DFT results

Formula, Space group, Case, Functional, Remark, Effective mass of electrons [m_e]
AlB₃N₄, Imm2, pressure: 6 GPa, PBE+D3, -, 0.44
CaZnO₂, P4̄m2, -, optB88-vdW, -, 0.26
MgSc₂PbO₆, Imm2, -, LAK, -, 0.47
ordered W₀.₇₅Mo₀.₂₅SSe, Cm, under biaxial strain of +1.6% in the (100) plane, GFN1-xTB (tight binding), -, 0.81
YIn3N4, C2/m, -, PBE, doubtful: the gap is so narrow that the bands may be inverted, 0.08
magnesium germanium nitride, P3m1, -, PBEsol, doubtful: the gap is so narrow that the bands may be inverted, 0.10
ordered In₀.₂Ga₀.₄Al₀.₄As, Cm, "uniaxially strained by +2% along [010], zero transverse strain", PBE, -, 0.03
cubic CsPbBr3, Pm-3m, at 1.5 GPa, revPBE+SOC, -, 0.12
ScAsO4, I-4, -, r²SCAN, -, 0.85
cubic perovskite lead hafnate, -, -, BLYP, -, 0.28
Pb₅HgS₃Te₃, P3m1, -, MS2, doubtful: the gap is so narrow that the bands may be inverted, 0.15
Li₅PS₄Cl₂, Amm2, -0.75% uniaxial strain parallel to [010], TPSS, -, 1.22